Calculated properties

We ran r²SCAN on r²SCAN+rVV10 geometries on a surface O atom (bonded to 2 Hf, and to C of the adsorbate; 0.4 Å below the adsorbate-free surface's top heavy atom) beside reacted CF2 (split into CHF (with H from the slab, on O) and F (on Hf)) on hydroxylated monoclinic HfO2(-111), with 2.3 terminal OH and 2.3 bridging OH per nm² (coverage 0.76 per nm²) (remark: other products may be lower; less sure, as electrons probably drifted into a level that the hole pulls down) and found that its Bader charge on O in the core-hole state, including the charge of the hole is -0.75 e.

When a surface O atom (bonded to H and Si; 0.3 Å below the surface's top heavy atom; one of 2 alike) of dehydrated amorphous SiO$_2$ with strained, exposed Si sites and 1.4 free OH/nm² is calculated with r²SCAN on r²SCAN+rVV10 geometries (remark: one small patch, and a learned potential made the glass; the surface is metastable, as it has a lower form), the Q$_{Bader}$ of O (ground state) is -1.46 e and the Bader charge on O in the core-hole state, including the charge of the hole is -0.84 e.

We ran DFT-r2SCAN on Al on Zn's site next to interstitial O in InGaZnO4 (P2/m) (Ga and Zn ordered in rows, charge -1, on the O site with 2 Ga at 1.89 to 1.90 Å and 2 Zn at 1.99 to 2.34 Å) and found that its Q_O (Bader, single atom at r = 1.2 Å from the defect centre) is -1.41 e, its Q_O (Bader, single atom at r = 1.3 Å from the defect centre) is -1.40 e, its Q_Zn (Bader, single atom at r = 2.3 Å from the defect centre) is 1.36 e, its avg. Bader charge (2 O sites, 2.4 Å from defect center) is -1.36 e, its Q_Ga (Bader, single atom at r = 2.5 Å from the defect centre) is 1.90 e and its Q_Ga (Bader, single atom at r = 2.6 Å from the defect centre) is 1.90 e.

We ran DFT-r2SCAN on substitutional bromine on the oxygen site in corundum (Al$_2$O$_3$) (charge +1) and found that its avg. Bader charge (2 O sites, 4.0 Å from defect center) is -1.67 e.

We ran DFT-r2SCAN on W on In's site next to interstitial O in bixbyite In2O3 (Ia-3) (charge +3, on the In site with 6 O at 2.13 to 2.23 Å, atom: O with 1 O at 1.47 Å, 1 W at 2.02 Å and 1 In at 2.23 Å, part of the defect) and found that its QTAIM atomic charge of O in the ground state is -0.61 e and its Δq$_{Bader}$(O) relative to the pristine bulk is 0.68 e.

When a surface O atom (bonded to 2 Ru, and to Si of the adsorbate; 0.6 Å above the adsorbate-free surface's top heavy atom) beside reacted SiH2Cl2 (split into ClHSi (on O and Ru), H (on Ru) and Cl (on Ru)) on Ru(0001)-p(2×2)-O (θ = 1/4, hcp sites) (coverage 0.99 per nm²) is calculated with r²SCAN on r²SCAN+rVV10 geometries (remark: other products may be lower), the Q$_{Bader}$ of O (ground state) is -1.31 e and the Bader charge on O in the core-hole state, including the charge of the hole is -0.87 e.

When substitutional gallium on the hafnium site in HfZrO$_4$ (Pc) (polar orthorhombic phase, Hf and Zr in alternate (001) planes, charge -1) is calculated with DFT-r2SCAN, the Q_O (Bader, single atom at r = 1.9 Å from the defect centre) is -1.32 e, the avg. Bader charge (2 O sites, 2.0 Å from defect center) is -1.31 e, the avg. Bader charge (2 O sites, 2.1 Å from defect center) is -1.33 e, the Q_O (Bader, single atom at r = 2.3 Å from the defect centre) is -1.32 e, the Q_O (Bader, single atom at r = 2.7 Å from the defect centre) is -1.29 e and the Q_O (Bader, single atom at r = 3.2 Å from the defect centre) is -1.32 e.

We ran r²SCAN on r²SCAN+rVV10 geometries on a surface O atom (bonded to 6 La; 3.2 Å below the surface's top heavy atom; one of 2 alike) of hydroxylated hexagonal La2O3(0001), with 10.0 OH per nm² (remark: one of several forms of this termination; the surface is metastable, as it has a lower form) and found that its Q$_{Bader}$ of O (ground state) is -1.40 e and its spread of the O 1s initial-state shifts across like atoms (highest minus lowest) is 0.16 eV.

We ran DFT-r2SCAN on a scandium monovacancy in cubic Sc$_2$O$_3$ (Ia-3) (charge -3, on the Sc site with 6 O at 2.12 Å, atom: O with 3 Sc at 1.97 to 2.08 Å, 2.4 Å from the defect) and found that its QTAIM atomic charge of O in the ground state is -1.31 e and its Δq$_{Bader}$(O) relative to the pristine bulk is 0.07 e.

We ran r²SCAN on r²SCAN+rVV10 geometries on an O atom (in CO; bonded to C) of reacted COS (split into CO (on Co) and S (on Co and Si)) on pristine CoSi$_2$(111) terminated by a complete Si–Co–Si triple layer (coverage 0.91 per nm²) (remark: other products may be lower) and found that its Q$_{Bader}$ of O (ground state) is -1.13 e, its Bader charge on O in the core-hole state, including the charge of the hole is -0.71 e and its core-hole-induced increase in the adsorbate's Bader electron count (overestimates CT) is 0.94.

When substitutional magnesium on the germanium site in alpha-quartz GeO$_2$ (P3$_1$21) (charge -2) is calculated with DFT-r2SCAN, the avg. Bader charge (4 O sites, 1.9 Å from defect center) is -1.31 e, the avg. Bader charge (2 Ge sites, 3.1 Å from defect center) is 2.46 e, the avg. Bader charge (2 Ge sites, 3.2 Å from defect center) is 2.46 e, the Q_O (Bader, single atom at r = 3.3 Å from the defect centre) is -1.26 e, the avg. Bader charge (3 O sites, 3.4 Å from defect center) is -1.26 e and the avg. Bader charge (2 O sites, 3.7 Å from defect center) is -1.26 e.

We ran DFT-r2SCAN on substitutional indium on the zinc site complexed with an oxygen monovacancy in B4 ZnO (charge +1) (remark: the vacancy's electrons may be shared out unevenly) and found that its avg. Bader charge (2 O sites, 3.8 Å from defect center) is -1.27 e.